Calculations on NbV3S8 in Cm with r2SCAN yield a K_0 of 30 GPa.
With r2SCAN, we obtain for ordered Cd0.5Zn0.5Te in I-42d, #122 a shear modulus of 19 GPa and an elastic modulus of 50 GPa.
Calculations on Ba2GeO3 in P21/c, #14 with r2SCAN yield a D_calc of 5.83 g/cm^3, a decomposition energy ΔE_d (compound minus competing phases) of 41 meV/atom and an atomization energy per atom of 5.23 eV atom⁻¹.
With r2SCAN+U+rVV10, we obtain for FeTaO4 in P2/c, #13 a K_0 of 84 GPa.
Calculations on Bi2Co2O5 in Pc, #7 with r2SCAN+U+rVV10 yield a D_calc of 7.80 g/cm^3 and a decomposition energy ΔE_d (compound minus competing phases) of 80 meV/atom.
With r2SCAN, we obtain for Ta6BiSb in Pm-3, #200 a shear modulus of 80 GPa and an elastic modulus of 211 GPa.
With r2SCAN, we obtain for a (1 0 1) slab of MgNiAs in Pnma, #62 (no spin) a surface formation energy of 0.92 J m-2.
With r2SCAN+U, we obtain for Cu2VO3 in P-62c, #190 a net spin moment of 0.00 μ_B/atom.
Calculations on Pd6CuCd5 in Immm, #71 with r2SCAN yield a formation energy from the elements of -0.40 eV atom⁻¹.
With r2SCAN+rVV10, we obtain for LaGeP2 in C2/m, #12 a mean atomic volume of 21.8 A^3/atom.
With r2SCAN+rVV10, we obtain for AgCl2 in C2/m, #12 a net spin moment of 0.00 μ_B/atom.
Calculations on a (3 1 0) slab of YCo4Si2 in P42/mnm, #136 with r2SCAN yield a work function of 3.93 eV.
Calculations on PtGa in P213, #198 with r2SCAN yield a shear modulus of 62 GPa and an elastic modulus of 169 GPa.
Calculations on Ra4AcThMo2O12 in P2/m with HSE06 yield a maximum local magnetic moment of 1.01 μ_B and a J_s of 0.00 T.
Calculations on Mn7Se8 in C2/m with r2SCAN (remark: the magnetic order is undecided) yield a maximum local magnetic moment of 4.27 μ_B, a J_s of 0.13 T, an absolute DOS spin polarization at E_F of 32 % and an energy of the lowest non-ferromagnetic order relative to the ferromagnetic state of -70 meV per magnetic atom.
Calculations on K3AgTe2 in Ibam, #72 with r2SCAN yield a formation energy from the elements of -0.93 eV atom⁻¹.
With r2SCAN, we obtain for Y2CoTi2N5 in C2/m, #12 a formation energy from the elements of -1.54 eV atom⁻¹.
With r2SCAN+U, we obtain for Ga3TiO6 in Cm, #8 a mean atomic volume of 10.6 A^3/atom.
Calculations on Cu2TiO4 in Imma with r2SCAN yield an energy of the lowest non-ferromagnetic order relative to the ferromagnetic state of 14.8 meV per magnetic atom.
Calculations on Y5Bi3 in P63/mcm, #193 with r2SCAN+rVV10 yield a shear modulus of 35.8 GPa and an elastic modulus of 91 GPa.
With r2SCAN, we obtain for La2Mg3N4 in C2/c a formation energy from the elements of -1.09 eV atom⁻¹.
Calculations on FePd2Se2 in Ibam, #72 with r2SCAN yield a K_0 of 94 GPa.
Calculations on Ti6CN in P-31c, #163 with r2SCAN yield a formation energy from the elements of -0.78 eV atom⁻¹.
With r2SCAN, we obtain for a (02-21) slab of Al3VO7 in R3m, #160 (remark: may be polar) a surface formation energy of 1.54 J m-2.
Calculations on BiTi2O6 in C2/c, #15 with r2SCAN+rVV10 yield a mean atomic volume of 11.7 A^3/atom.
With r2SCAN, we obtain for ZnTi2Te4 in Fd-3m, #227 a D_calc of 5.73 g/cm^3, a decomposition energy ΔE_d (compound minus competing phases) of 34 meV/atom, an atomization energy per atom of 3.59 eV atom⁻¹ and a total DOS at the Fermi energy of 0.29 per eV per atom.
With r2SCAN, we obtain for Ti10NbW2MoN14 in P1, #1 a mean atomic volume of 9.7 A^3/atom.
Calculations on NiMo3Te3 in C2/m, #12 (u: 8.0, double counting: fixed, bands: r2scan, kelvin: 600) with r2SCAN+DMFT at 600 K with U = 8 eV and a fixed double counting, paramagnetic yield a paramagnetic DMFT band gap of 0.0 eV, a largest dynamically screened local magnetic moment along a single axis in the paramagnetic phase (DMFT) of 0.81 μ_B and a largest instantaneous local magnetic moment along one axis from DMFT of 1.74 μ_B.
With r2SCAN, we obtain for CaTmMn2C2 in P-4m2 (remark: 4f moments left out) a maximum local magnetic moment of 2.92 μ_B, a J_s of 0.00 T, an absolute DOS spin polarization at E_F of 0.00 % and an energy of the lowest non-ferromagnetic order relative to the ferromagnetic state of -180 meV per magnetic atom.
Calculations on PtO(SeO4) in I-4, #82 with r2SCAN+rVV10 yield a formation energy from the elements of -0.36 eV atom⁻¹.
Calculations on Ti3Rh2 in I4/mmm, #139 with r2SCAN yield a formation energy from the elements of -0.71 eV atom⁻¹.
Calculations on tetragonal Ba2YCu3O6 with r2SCAN yield a formation energy from the elements of -2.13 eV atom⁻¹.